Calculated properties

Ti2Cu3Al (Cmmm), (010) surface, 19.0 Å film by AM05 → net magnetic moment μ 0.17 μ_B/atom
CaCu3S3 (R-3), Pb_Ca center, 1/4 substitution by r²SCAN → near-Fermi-level density of states (DOS, window half-width ≈ 0.4 eV) 0.601 states/eV per atom
Ti8CoNi3 (C2/m) by HSE (remark: doubtful: a missing or small moment may come from starting with too little spin, or none) → volume per atom 14.3 Å^3/atom
NaCl-type cadmium(II) selenide, Pt_Cd center, 1/27 substitution by GGA-PBEsol → substitution energy 0.61 eV